Within r2SCAN+SOC + a Boltzmann size-effect model, diiridium phosphide (Fm-3m) (no grain boundaries, completely diffuse surface scattering, orientation average) (remark: not checked against measurements; its bulk resistivity comes from a calculation that missed its lab check; the lattice has imaginary phonons at 295 K in one or more functionals) is found to have a square-wire resistivity at 295 K (5 nm wide) of 23.3 μΩ cm, a square-wire resistivity at 295 K (10 nm wide) of 14.2 μΩ cm, a square-wire resistivity at 295 K (20 nm wide) of 9.47 μΩ cm and a square-wire resistivity at 295 K (50 nm wide) of 6.64 μΩ cm. Within r2SCAN + a Boltzmann size-effect model, β-MoB (Cmcm) (averaged over orientations, single crystal with fully diffuse surfaces) (remark: not checked against measurements; its bulk resistivity comes from a calculation that missed its lab check) is found to have a square-wire resistivity at 295 K (5 nm wide) of 28.3 μΩ cm, a square-wire resistivity at 295 K (10 nm wide) of 20.4 μΩ cm, a square-wire resistivity at 295 K (20 nm wide) of 16.5 μΩ cm and a square-wire resistivity at 295 K (50 nm wide) of 14.3 μΩ cm. YCo2B2 (I4/mmm) ((111) single crystal, transport along [1-10], fully diffuse surface scattering (p = 0)) was studied in r2SCAN + a Boltzmann size-effect model (remark: not checked against measurements; its bulk resistivity comes from a calculation that missed its lab check), where its square-wire resistivity at 295 K (5 nm wide) equals 56.5 μΩ cm, its square-wire resistivity at 295 K (10 nm wide) equals 35.4 μΩ cm and its square-wire resistivity at 295 K (20 nm wide) equals 24.6 μΩ cm. Within r2SCAN + a Boltzmann size-effect model, L12 TaIr3 (Pm-3m) ((110) top surface, current in that plane and perpendicular to [001], single crystal with fully diffuse surfaces) (remark: not checked against measurements; its bulk resistivity comes from a calculation that missed its lab check) is found to have a square-wire resistivity at 295 K (5 nm wide) of 35.7 μΩ cm, a square-wire resistivity at 295 K (10 nm wide) of 21.9 μΩ cm and a square-wire resistivity at 295 K (20 nm wide) of 14.8 μΩ cm. Ca2MgPd2 (Immm) (no grain boundaries, completely diffuse surface scattering, orientation average) was studied in r2SCAN+SOC + a Boltzmann size-effect model (remark: not checked against measurements; its bulk resistivity comes from a calculation that missed its lab check), where its square-wire resistivity at 295 K (5 nm wide) equals 36.9 μΩ cm, its square-wire resistivity at 295 K (10 nm wide) equals 22.2 μΩ cm, its square-wire resistivity at 295 K (20 nm wide) equals 14.7 μΩ cm and its square-wire resistivity at 295 K (50 nm wide) equals 10.1 μΩ cm. V3PN (Cmcm) ((100)-oriented single crystal, current in the (100) plane at 90° to [001], completely diffuse boundary scattering at the surfaces) was studied in r2SCAN + a Boltzmann size-effect model (remark: not checked against measurements; its bulk resistivity comes from a calculation that missed its lab check; the mean free path is too short for Boltzmann transport to be reliable), where its square-wire resistivity at 295 K (5 nm wide) equals 135 μΩ cm, its square-wire resistivity at 295 K (10 nm wide) equals 113 μΩ cm and its square-wire resistivity at 295 K (20 nm wide) equals 103 μΩ cm. Within r2SCAN + a Boltzmann size-effect model, D023 Al3Zr (I4/mmm) ((100) top surface, current along [010], single crystal with fully diffuse surfaces, D023 structure) (remark: not checked against measurements; its bulk resistivity comes from a calculation that missed its lab check) is found to have a square-wire resistivity at 295 K (5 nm wide) of 40.0 μΩ cm, a square-wire resistivity at 295 K (10 nm wide) of 24.1 μΩ cm and a square-wire resistivity at 295 K (20 nm wide) of 16.0 μΩ cm. RhSi (Pnma) ((001) top surface, current in that plane and perpendicular to [010], single crystal with fully diffuse surfaces) was studied in r2SCAN + a Boltzmann size-effect model (remark: not checked against measurements; its bulk resistivity comes from a calculation that missed its lab check), where its square-wire resistivity at 295 K (5 nm wide) equals 605 μΩ cm, its square-wire resistivity at 295 K (10 nm wide) equals 416 μΩ cm and its square-wire resistivity at 295 K (20 nm wide) equals 325 μΩ cm. Within r2SCAN + a Boltzmann size-effect model, fcc silver ((111)-oriented single crystal, current in the (111) plane at 90° to [10-1], completely diffuse boundary scattering at the surfaces) (remark: not checked against measurements) is found to have a square-wire resistivity at 295 K (5 nm wide) of 19.8 μΩ cm, a square-wire resistivity at 295 K (10 nm wide) of 10.7 μΩ cm and a square-wire resistivity at 295 K (20 nm wide) of 6.16 μΩ cm. beta-zirconium monosilicide ((001) single crystal, transport along [100], fully diffuse surface scattering (p = 0)) was studied in r2SCAN + a Boltzmann size-effect model (remark: not checked against measurements; its bulk resistivity comes from a calculation that missed its lab check), where its square-wire resistivity at 295 K (5 nm wide) equals 74.1 μΩ cm, its square-wire resistivity at 295 K (10 nm wide) equals 44.1 μΩ cm and its square-wire resistivity at 295 K (20 nm wide) equals 28.9 μΩ cm. Within r2SCAN + a Boltzmann size-effect model, B2 ScAg (Pm-3m) ((001) single crystal, transport along [100], fully diffuse surface scattering (p = 0)) (remark: not checked against measurements; its bulk resistivity comes from a calculation that missed its lab check) is found to have a square-wire resistivity at 295 K (5 nm wide) of 29.7 μΩ cm, a square-wire resistivity at 295 K (10 nm wide) of 24.4 μΩ cm and a square-wire resistivity at 295 K (20 nm wide) of 21.7 μΩ cm. B19 WIr (no grain boundaries, completely diffuse surface scattering, orientation average) was studied in PBEsol + a Boltzmann size-effect model (remark: not checked against measurements; its bulk resistivity comes from a calculation that missed its lab check), where its square-wire resistivity at 295 K (5 nm wide) equals 25.8 μΩ cm, its square-wire resistivity at 295 K (10 nm wide) equals 17.8 μΩ cm, its square-wire resistivity at 295 K (20 nm wide) equals 13.8 μΩ cm and its square-wire resistivity at 295 K (50 nm wide) equals 11.5 μΩ cm. C49 zirconium disilicide ((100)-oriented single crystal, current in the (100) plane at 90° to [001], completely diffuse boundary scattering at the surfaces) was studied in r2SCAN + a Boltzmann size-effect model (remark: not checked against measurements; its bulk resistivity comes from a calculation that missed its lab check), where its square-wire resistivity at 295 K (5 nm wide) equals 121 μΩ cm, its square-wire resistivity at 295 K (10 nm wide) equals 77.4 μΩ cm and its square-wire resistivity at 295 K (20 nm wide) equals 55.0 μΩ cm. Within r2SCAN + a Boltzmann size-effect model, hexagonal Laves phase ScOs2 ((10-11)-oriented single crystal, current in the (10-11) plane at 90° to [-12-10], completely diffuse boundary scattering at the surfaces) (remark: not checked against measurements; its bulk resistivity comes from a calculation that missed its lab check; the mean free path is too short for Boltzmann transport to be reliable) is found to have a square-wire resistivity at 295 K (5 nm wide) of 67.2 μΩ cm, a square-wire resistivity at 295 K (10 nm wide) of 58.8 μΩ cm and a square-wire resistivity at 295 K (20 nm wide) of 54.8 μΩ cm. Within r2SCAN + a Boltzmann size-effect model, LaPd2Si2 (I4/mmm) ((101) single crystal, transport along [010], fully diffuse surface scattering (p = 0)) (remark: not checked against measurements; its bulk resistivity comes from a calculation that missed its lab check) is found to have a square-wire resistivity at 295 K (5 nm wide) of 60.0 μΩ cm, a square-wire resistivity at 295 K (10 nm wide) of 42.4 μΩ cm and a square-wire resistivity at 295 K (20 nm wide) of 33.5 μΩ cm. Within r2SCAN + a Boltzmann size-effect model, WRh3 (P6_3/mmc) ((10-10) single crystal, transport along [0001], fully diffuse surface scattering (p = 0)) (remark: not checked against measurements; its bulk resistivity comes from a calculation that missed its lab check) is found to have a square-wire resistivity at 295 K (5 nm wide) of 27.3 μΩ cm, a square-wire resistivity at 295 K (10 nm wide) of 23.6 μΩ cm and a square-wire resistivity at 295 K (20 nm wide) of 21.4 μΩ cm. ditantalum nitride (P-3m1) ((10-11)-oriented single crystal, current in the (10-11) plane at 90° to [-12-10], completely diffuse boundary scattering at the surfaces) was studied in r2SCAN + a Boltzmann size-effect model (remark: not checked against measurements; its bulk resistivity comes from a calculation that missed its lab check), where its square-wire resistivity at 295 K (5 nm wide) equals 27.8 μΩ cm, its square-wire resistivity at 295 K (10 nm wide) equals 21.2 μΩ cm and its square-wire resistivity at 295 K (20 nm wide) equals 17.9 μΩ cm. Within r2SCAN+SOC + a Boltzmann size-effect model, CaCu5-type LaCu5 (P6/mmm) (averaged over orientations, single crystal with fully diffuse surfaces) (remark: not checked against measurements; its bulk resistivity comes from a calculation that missed its lab check; the phonons aren't converged) is found to have a square-wire resistivity at 295 K (5 nm wide) of 53.3 μΩ cm, a square-wire resistivity at 295 K (10 nm wide) of 40.6 μΩ cm, a square-wire resistivity at 295 K (20 nm wide) of 34.3 μΩ cm and a square-wire resistivity at 295 K (50 nm wide) of 30.7 μΩ cm. Within r2SCAN + a Boltzmann size-effect model, PtAg3 (Pm-3m) ((001) single crystal, transport along [100], fully diffuse surface scattering (p = 0)) (remark: not checked against measurements; its bulk resistivity comes from a calculation that missed its lab check) is found to have a square-wire resistivity at 295 K (5 nm wide) of 25.2 μΩ cm, a square-wire resistivity at 295 K (10 nm wide) of 13.8 μΩ cm and a square-wire resistivity at 295 K (20 nm wide) of 8.02 μΩ cm. Pt7Cu (Fm-3m) ((111) top surface, current in that plane and perpendicular to [10-1], single crystal with fully diffuse surfaces) was studied in r2SCAN + a Boltzmann size-effect model (remark: not checked against measurements; its bulk resistivity comes from a calculation that missed its lab check), where its square-wire resistivity at 295 K (5 nm wide) equals 20.7 μΩ cm, its square-wire resistivity at 295 K (10 nm wide) equals 15.1 μΩ cm and its square-wire resistivity at 295 K (20 nm wide) equals 12.3 μΩ cm. LaPd (Cmcm) ((001) single crystal, transport along [100], fully diffuse surface scattering (p = 0)) was studied in r2SCAN + a Boltzmann size-effect model (remark: not checked against measurements; its bulk resistivity comes from a calculation that missed its lab check), where its square-wire resistivity at 295 K (5 nm wide) equals 42.3 μΩ cm, its square-wire resistivity at 295 K (10 nm wide) equals 32.5 μΩ cm and its square-wire resistivity at 295 K (20 nm wide) equals 27.7 μΩ cm. SrAg5 (P6/mmm) (no grain boundaries, completely diffuse surface scattering, orientation average) was studied in r2SCAN+SOC + a Boltzmann size-effect model (remark: not checked against measurements; its bulk resistivity comes from a calculation that missed its lab check), where its square-wire resistivity at 295 K (5 nm wide) equals 34.8 μΩ cm, its square-wire resistivity at 295 K (10 nm wide) equals 21.6 μΩ cm, its square-wire resistivity at 295 K (20 nm wide) equals 14.9 μΩ cm and its square-wire resistivity at 295 K (50 nm wide) equals 10.8 μΩ cm. Within r2SCAN+SOC + a Boltzmann size-effect model, rock-salt hafnium nitride (Fm-3m) (no grain boundaries, completely diffuse surface scattering, orientation average) (remark: not checked against measurements; its bulk resistivity comes from a calculation that missed its lab check) is found to have a square-wire resistivity at 295 K (5 nm wide) of 29.2 μΩ cm, a square-wire resistivity at 295 K (10 nm wide) of 22.3 μΩ cm, a square-wire resistivity at 295 K (20 nm wide) of 19.0 μΩ cm and a square-wire resistivity at 295 K (50 nm wide) of 17.2 μΩ cm. Within r2SCAN + a Boltzmann size-effect model, hcp zinc ((10-10) single crystal, transport along [-12-10], fully diffuse surface scattering (p = 0)) (remark: not checked against measurements) is found to have a square-wire resistivity at 295 K (5 nm wide) of 20.0 μΩ cm, a square-wire resistivity at 295 K (10 nm wide) of 13.8 μΩ cm and a square-wire resistivity at 295 K (20 nm wide) of 10.5 μΩ cm.